With HSE06, with r²SCAN's spin-orbit correction, we obtain for SnGeS₂ (space group P2₁/m) (wavelength: 670, thickness: 2500, diameter: 30, bias: 5, gap: HSE06, bands: semilocal) a calculated absorber energy bandgap (E_g) in the photodiode of 1.13 eV.
Calculations on RbSn₃Sb₃ (space group Cmc2₁) with HSE06 yield a calculated minimum vertical gap between the valence and conduction bands of 1.15 eV, a density of 5.05 g/cm^3 and an E_hull (compound itself excluded from the hull) of -30 meV/atom.
With r²SCAN+rVV10, we obtain for BiSbTe₂Se (space group R3m) an average volume per atom of 32 Å³/atom.
With r²SCAN, we obtain for Na₃Li₃Fe₂F₁₂ (space group Ia3̄d) an absolute ratio of negative- to positive-Grüneisen mode contributions to thermal expansion at room temperature, calculated with r²SCAN of 0.00 %.
With r²SCAN, we obtain for Cs3KFeCrO8 (space group P3m1) a ⁵⁷Fe Mössbauer quadrupole splitting ΔE_Q of 0.14 mm/s.
With r²SCAN, we obtain for Y₅Ga₂Pb₁₃ (space group I4/m) (nonmagnetic calculation) an average volume per atom of 28 Å³/atom.
With r²SCAN, we obtain for a RhPt(011̄2) slab (space group R3̄m) a work function φ of 5.5 eV.
With PBEsol, we obtain for Y2Au6Cd (space group I4/mmm) a calculated VBM–CBM gap of 0.0 eV.
With r²SCAN, we obtain for a Ca₃Mg₆SnGeSi₃(101̄0) slab (space group P6₃) an E_surf of 0.9 J m⁻².
With r²SCAN, we obtain for Ca₆SiBi₂ (space group P2₁/c) a magnetic moment per atom of 0.0 μ_B/atom.
Calculations on HfZrCu (space group I4mm) (wavelength: 633, thickness: 10) with r²SCAN yield a lowest plasma energy E_p over electric-field directions of 3.06 eV, a ratio of the two largest principal plasma energies (smaller/larger) of 1, a reflectivity R(λ = 633 nm) of 54 %, a localized surface plasmon resonance quality factor −ε_1/ε_2 at 633 nm of 0.00, a L* colour parameter of 78 and a CIE a* of 3.
With r²SCAN+rVV10, we obtain for Tl₅SrTiTaSe₈ (space group P2) a heat of formation of -0.9 eV atom⁻¹.
With perturbation theory (r²SCAN+U), we obtain for Cu₂MoO₄ (space group C2/c) (temperature: 900, bands: hse06, carriers: electrons, doping: 19) an electronic dielectric constant supplied to AMSET of 7.6.
With HSE06, we obtain for Ca₂GeTeO₇ (space group Imma) a calculated VBM–CBM gap of 3.8 eV.
Calculations on LiBa3Nb2O5(BO3)2F (space group Amm2) with PBEsol yield a static k value of 48.
Calculations on a potassium orthostannate(011̄) slab (space group P1̄) with r²SCAN yield an E_surf of 0.4 J m⁻².
With r²SCAN, we obtain for TaReB (space group Ima2) a magnetic moment per atom of 0.0 μ_B/atom.
With r²SCAN, we obtain for BeAlAsTe (space group P6₃mc) a density of 4.33 g/cm^3 and an E_hull (compound itself excluded from the hull) of 25 meV/atom.
Calculations on bismuth scandate (space group R3c) with HSE06 yield a calculated VBM–CBM gap of 4.2 eV.
With r²SCAN, we obtain for FeTaN₂ (space group P6₃/mmc) an average volume per atom of 10 Å³/atom.
With HSE06, we obtain for GaN₅ (space group Cm) a magnetic moment per atom of 0.0 μ_B/atom.
Calculations on Cs₂Cu₂SnSe₄ (space group Ibam) with HSE06 yield a magnetic moment per atom of 0.0 μ_B/atom.
With r²SCAN, we obtain for Os₃GaAlSi₃ (space group P1̄) an average volume per atom of 14 Å³/atom.
Calculations on PbTi₂O₆ (space group C2/m) with r²SCAN+rVV10 yield a calculated VBM–CBM gap of 1.4 eV.